Computed values

Q: What does B2GP-PLYP-D3(BJ)//ωB97X-D3(BJ) give for the unimolecular decomposition of RuClBr2(g) to RuClBr(g) and Br(g) (remark: not checked against measurements)?
A: The dissociation energy at 0 K is 2.05 eV.

Q: What does r2SCAN give for an O atom (bonded to 3 In; 3.95 Å from the defect) at an O vacancy holding one H (charge +1; as H on metal; the missing O was bonded to 4 In; nearest metals In at 2.0 Å, In at 2.3 Å, In at 2.5 Å, In at 2.7 Å and In at 3.6 Å) in amorphous In-Ga-Zn-O (In:Ga:Zn = 2:1:1) (remark: such values missed their lab check; a learned potential made the glass)?
A: The electric quadrupole coupling constant C_Q of the O-17 nucleus is -5.13 MHz and the quadrupole asymmetry parameter η is 0.80.

Q: What does HSE06-D3(BJ)//r²SCAN+rVV10 give for the reaction AlCl3* → Al vacancy + AlCl3(g) at a top Al atom (originally bonded to 2 O and 2 F) on amorphous Al2O3 film surface carrying 7.2 fluorine atoms per nm² (1.11 nm² cell) (remark: not checked against measurements; a state may be metastable; one patch of a glass that a learned potential made; the surface is metastable, as it has a lower form)?
A: The etch product desorption energy is 2.22 eV.

Q: What does PBEsol on HSE06 geometries give for the complex formed by a substitutional Al impurity at the Ga site and a Ga vacancy defect (Al_Ga–Vac_Ga) in beta-gallium(III) oxide in C2/m, monoclinic (charge -1, spin 1, on the Ga site with 4 O at a mean 1.84 Å and the Ga site with 4 O at a mean 1.84 Å, about C2h symmetry, nucleus: Ga with 4 O at 1.82 to 1.86 Å, 4.28 Å from the atom with the most spin, mean of 2 alike)?
A: The e²qQ/h for ⁶⁹Ga is 15.0 MHz and the net unpaired spin inside the atomic Voronoi polyhedron is 0.000 electrons.

Q: What does r²SCAN+rVV10 with PBEsol's Born charges and ε∞ give for TiO2:Hf (rutile, 6 Hf_Ti in 8 f.u.) (one quasi-random cell, stress-free, space group Cm, the ideal rutile cell's axes a ≤ b, single domain at 0 K and fixed strain) (remark: this method missed its lab check; the cell is polar, so this may be a frozen ferroelectric's response; undoped rutile TiO2 comes out much too soft)?
A: The large-signal permittivity along c over ±1 MV/cm is 36.4, the polarization change ΔP from 0 to 1 MV/cm along the stiffer of the ±c directions is 3.13 μC/cm², the energy-storage density W at E = 1 MV/cm (E ∥ c, stiffer polarity) is 1.56 J/cm³, the ΔPc at 1 MV/cm (E ∥ c, softer sense) is 3.14 μC/cm² and the energy storage density at 1 MV/cm in the softer direction along the c axis is 1.57 J/cm³.

Task: estimate the RPBE//rev-vdW-DF2 result for SiHBr3* dissociation to SiHBr2* + Br* over Si-terminated TiSi(210) (lattice constants b < c < a) (remark: not checked against measurements).
Answer: ΔrE for separately adsorbed species -0.68 eV

Task: estimate the CCSD(T)//PBE0-D3(BJ) result for the gas-phase reaction Sc(Me-amd)Cp2 → Sc(CH3)Cp2 + CH3NCNCH3 (Me-amd: N,N'-dimethylacetamidinate) (remark: the same calculation in ωB97M-V missed its lab check on main-group barriers; the saddle lies below the separated products; a bond opens before this saddle, over an unknown barrier).
Answer: one-step enthalpy of activation, 298 K 245.7 kJ/mol

Task: estimate the r²SCAN+rVV10 result for wurtzite ZnO with Li on 8.33% of the cation sites and Sc on 8.33% of the cation sites (stress-free, one quasi-random Zn40Li4Sc4O48 cell).
Answer: mean Born effective charge of Zn, ⊥ c 2.06 e, average Born effective charge of Zn along the c axis 2.09 e, mean Born effective charge of Li, ⊥ c 1.04 e, average Born effective charge of Li along the c axis 1.08 e, mean Born effective charge of Sc, ⊥ c 3.24 e and average Born effective charge of Sc along the c axis 3.47 e

Q: What does DD-RSH-CAM give for interstitial Mo (Mo_i) in cubic diamond (carbon)?
A: The d_min(Mo–C), q = +1 is 1.82 Å, the d_min(Mo–C), q = 0 is 1.73 Å and the d_min(Mo–C), q = -1 is 1.73 Å.

Task: estimate the CCSD(T)//ωB97X-D3(BJ) result for gaseous BS (name: boron monosulfide) (remark: not checked against measurements).
Answer: ionization energy without geometry relaxation 11.40 eV, adiabatic ionization energy (AIE) 11.19 eV, vertical first electron affinity 2.18 eV and anion vertical electron detachment energy (VEDE) 2.38 eV

Task: estimate the RPBE ΔSCF on r²SCAN+rVV10 geometries result for a Ti atom (in Br3Ti; bonded to 3 Br, and to Ru and 2 Al of the surface) of reacted TiBr4 (split into Br3Ti (on Al and Ru) and Br (on Ru)) on bare RuAl(110) (coverage 1.00 per nm²) (remark: its lab check passed, but had no case like this; its calibration, in a metal, may not carry over; other products may be lower; less sure for a transition metal in a compound).
Answer: Ti 2p3/2 core-level binding energy (CLBE, Fermi-level reference, aligned to one measured peak) 454.51 eV

Q: What does r2SCAN give for the complex formed by a substitutional F impurity at the C site and a C vacancy defect (F_C–Vac_C) in 4H-silicon carbide in P6_3mc, hexagonal (4H polytype, charge -1, on the C site with 4 Si at 1.89 Å)?
A: The q_Bader(Si) for one atom 3.1 Å from the defect center is 2.74 e, the q_Bader(Si) for one atom 3.2 Å from the defect center is 2.70 e, the net Bader charge of one silicon atom located 3.3 Å from the center of the defect, for the lower-valued of 2 kinds of site there is 1.72 e, the Bader charge of one Si atom 3.3 Å from the defect center (higher value of the 2 types at that distance) is 2.85 e, the q_Bader(Si) for one atom 3.5 Å from the defect center is 2.68 e and the q_Bader(C) for one atom 3.6 Å from the defect center is -2.75 e.

Q: What does r²SCAN ΔSCF give for a Hf atom (bonded to 7 O at 2.09 to 2.23 Å and 1 N at 2.66 Å; 2.6 Å into the amorphous HfO2 from the electrode's outer plane) in a stack of metal-insulator-metal stack (amorphous HfO2, TiN(001) electrodes, O excess of 5.2 atoms/nm²) (remark: atoms' shifts narrowly missed their lab check; one small model of the interface; the stack has a lower, rebuilt form; the oxide's binding energies are probably too high)?
A: The Hf 4f core-level shift relative to the free HfF4 molecule (solid BE from EF, molecular BE from E_vac) is -8.87 eV.

Task: estimate the PBEsol ΔSCF on r²SCAN geometries result for the complex formed by a Sn substitutional and interstitial N (Sn_Si–N_i) in silicon (charge +1, atom: N with 3 Si at 1.71 to 1.76 Å, part of the defect) (remark: such values missed their lab check; one k-point can split like atoms by about 0.3 eV).
Answer: N 1s core-level binding energy shift relative to substitutional N on the Si site in charge state -1 0.49 eV

Q: What does harmonic transition-state theory on rev-vdW-DF2 give for the reaction Rh(CH2CHCHCH2)(Cp)* + O* → Rh(CH2CHCCH2)(Cp)* + OH* on Rh(211) (remark: this method missed its lab check on barriers)?
A: The log10 of the forward rate constant in s⁻¹ at 200 °C, per site at unit coverages is 0.8, the log10 of the forward rate constant in s⁻¹ at 300 °C, per site at unit coverages is 2.8, the log10 of the forward rate constant in s⁻¹ at 400 °C, per site at unit coverages is 4.2 and the log10 of the reverse rate constant in s⁻¹ at 300 °C, per site at unit coverages is -4.5.

Q: What does r²SCAN+rVV10 give for one Sb atom on free-standing monolayer InSe with one Se vacancy in the upper face (where it lands from above, in a periodic sheet of 63 atoms)?
A: The HOMO energy relative to the vacuum level on the atom's side is -6.02 eV and the E_LUMO vs. vacuum level on the side with the atom is -5.42 eV.

Task: estimate the RPBE//rev-vdW-DF2 result for Ir(CH2CHCHCH2)(ads) → Ir(CH2CHCCH2)(ads) + H(ads) on the Ir(111) surface.
Answer: forward barrier Ea,fwd, referenced to the adsorbed reactant 1.35 eV

Task: estimate the a collision-limit estimate on r²SCAN-D4//PBE0-D3(BJ) result for the gas-phase reaction SnPhCl3 → SnCl3 + Ph (remark: not checked against measurements).
Answer: log10 of the upper-bound first-order rate constant (s⁻¹) in the high-pressure limit at 200 °C -12.4, log10 of the upper-bound first-order rate constant (s⁻¹) in the high-pressure limit at 300 °C -6.8 and log10 of the upper-bound first-order rate constant (s⁻¹) in the high-pressure limit at 400 °C -3.0

Q: What does PBEsol give for inverse perovskite AlTi3N (r2SCAN structure) (remark: the lattice has imaginary phonons at 295 K in one or more functionals)?
A: The product of bulk resistivity and electron mean free path, ρ₀λ, for constant mean free path is 21.7 ×10⁻¹⁶ Ω m².

Q: What does ωB97X-D3(BJ) give for gaseous SnCl4(OH2)⁺ (doublet, cation of: aquatetrachlorotin)?
A: The net Hirshfeld charge on the Sn atom is 0.62 e, the algebraically smallest Hirshfeld charge of an individual chlorine atom is -0.05 e, the highest Hirshfeld charge on any Cl atom is 0.11 e, the Hirshfeld charge on the aqua ligand is 0.31 e, the Hirshfeld spin population on the Sn atom is 0.01 and the lowest Hirshfeld spin population on a single Cl atom is 0.00.

Q: What does ωB97M-V//r²SCAN+rVV10 give for the ligand transfer F* + SiHCl(CH3)2 → Cl* + SiHF(CH3)2, which hands Cl to a top Ga atom (originally bonded to 5 F) on fivefold-coordinated site on GaF3(01-12) (2.01 nm² cell) (remark: r2SCAN+rVV10 missed its lab check on barriers)?
A: The activation barrier relative to the adsorbed state is 0.48 eV, the TS energy relative to separated reactants is -0.66 eV and the reverse activation energy from the adsorbed products is 0.75 eV.

Task: estimate the LDA result for polar orthorhombic (Pca21) HfO2 with Sc on 12.5% of the cation sites and Ta on 12.5% of the cation sites (stress-free, one quasi-random Hf24Sc4Ta4O64 cell) (remark: not checked against measurements).
Answer: direction-averaged optical permittivity 5.31

Task: estimate the transition-state theory on r²SCAN-D4//PBE0-D3(BJ) result for the gas-phase reaction BCl2(NHtBu) → BCl2(NH2) + Me2C=CH2 (remark: not checked against measurements).
Answer: decadic logarithm of k∞ in s⁻¹ at a temperature of 200 °C -15.5, decadic logarithm of k∞ in s⁻¹ at a temperature of 300 °C -10.2 and decadic logarithm of k∞ in s⁻¹ at a temperature of 400 °C -6.5

Q: What does transition-state theory on HSE06-D3(BJ)//r²SCAN+rVV10 (no better than guessing on published processes) give for the initial uptake of methoxo(methyl)bis(methylcyclopentadienyl)hafnium with no inhibitor on a-MoO3 (4.1 OH/nm², model of Mo native oxide) vs. a-SiO2 (4.1 OH/nm²) (precursor at 10 Pa) (remark: r2SCAN+rVV10 missed its lab check on sticking probabilities; first steps on ideal surfaces, not a film's selectivity; one patch of a glass that a learned potential made; the reference surface relaxed to a lower form; the slab has a lower form; this approach missed its lab check on selectivity; uptake on oxidised Mo is rough)?
A: The base-10 logarithm of the oxidized-Mo-to-SiO2 uptake rate ratio at 150 °C is -0.1, the base-10 logarithm of the oxidized-Mo-to-SiO2 uptake rate ratio at 250 °C is -0.7 and the base-10 logarithm of the oxidized-Mo-to-SiO2 uptake rate ratio at 350 °C is -0.8.

Task: estimate the LC-ωPBE-D3(BJ)/SMD//B3LYP-D4 with no outer waters result for the conversion of aqueous [Ni(H2O)6]²⁺ to [Ni(H2PO2)(H2O)5]⁺ by uptake of H2PO2⁻ and loss of H2O (ligand, in any protonation state: hypophosphite) (remark: the same calculation in ωB97M-V/SMD missed its lab check; the method's mean absolute error on like measurements is 8.8 log units).
Answer: log10 of the stability constant at 25 °C 6.9

Task: estimate the r2SCAN result for an O atom (bonded to 2 Ga and 1 Zn; 2.96 Å from the defect) at an O vacancy holding two H (charge +2; as one H on metal and a hydroxyl; the missing O was bonded to 2 Ga and 2 Zn; nearest metals Ga at 1.8 Å, Ga at 1.9 Å, Zn at 2.6 Å, Zn at 3.4 Å and Zn at 3.6 Å) in low-density non-crystalline InGaZnO4 (mass density 5.24 g/cm³) (remark: not checked against measurements; a learned potential made the glass; includes a lasting rearrangement of the glass; without the cell's charged background, about 0.2 eV higher per unit of positive charge; with the core hole its sign may differ).
Answer: initial-state chemical shift of the O 1s binding energy from its mean in the defect-free film 0.52 eV and O 1s BE shift (initial state only, same atom, defective minus pristine) 0.13 eV

Q: What does scalar-relativistic r²SCAN give for a free pair of neutral germanium and bromine atoms (lowest electronic state found, relative to the separate atoms) (remark: not checked against measurements)?
A: The E_int at R = 2 Å is -2.780 eV.

Q: What does r²SCAN+rVV10 give for the band of the antisymmetric C-H stretch of CH3 bonded to N (the lower in wavenumber of 2 such; 2 modes per cell) at the reacting site after the step N-H* + Hf(NEtMe)4 → N-Hf(NEtMe)3* + HNEtMe on β-Si3N4(0001) with NH2 and NH coverages of 6.0 and 6.0 nm⁻² (1.5 nm² cell) (remark: the product may have lower forms)?
A: The bond length averaged over the stretching bonds is 1.102 Å and the Cartesian interatomic force constant along the bond is 27.0 eV/Å².

Q: What does a collision-limit estimate on r²SCAN-D4//PBE0-D3(BJ) give for the gas-phase reaction AuMe3(CNMe) → AuMe3 + CNMe (CNMe: methyl isocyanide) (remark: not checked against measurements)?
A: The log10 of the upper-bound first-order rate constant (s⁻¹) in the high-pressure limit at 200 °C is 1.4, the log10 of the upper-bound first-order rate constant (s⁻¹) in the high-pressure limit at 300 °C is 4.2 and the log10 of the upper-bound first-order rate constant (s⁻¹) in the high-pressure limit at 400 °C is 6.2.

Q: What does PBEsol on r²SCAN geometries give for Ta solute in tungsten disilicide in I4/mmm, tetragonal (rich limits set by the pure elements or spontaneous vacancies, ignoring other compounds) (remark: not checked against measurements; may not be converged with the cell's size; this route is in doubt)?
A: The Q_int (equilibrium, W-rich, from the most stable site) is 10.08 eV and the Q_int (equilibrium, Si-rich, from the most stable site) is 11.42 eV.

Task: estimate the rev-vdW-DF2 result for HfBr4 adsorbate on a clean RuO2(110) substrate (coverage 0.85 per nm², reacted: split into HfBr3 (on O and Ru) and Br (on Ru), 1 Br-Hf bond opened) (remark: the same calculation in r2SCAN+rVV10 missed its lab check; other products may be lower).
Answer: reactive adsorption energy relative to the gas-phase molecule (negative = exothermic) -4.38 eV

Q: What does TASK give for a Ga vacancy near the interface of Al2O3 on GaN(0001) (6.1 Å into the GaN from interface 1, the Ga face, (0001), of GaN against Al2O3, at a site bonded to 4 N) (remark: one site in one model; the defect moves or rebonds away from this site; not converged with the cell's size; a broken-symmetry spin state; the same calculation in HSE06 missed its lab check)?
A: The effective U for charge state +2 is 0.02 eV and the effective U for charge state +1 is -0.27 eV.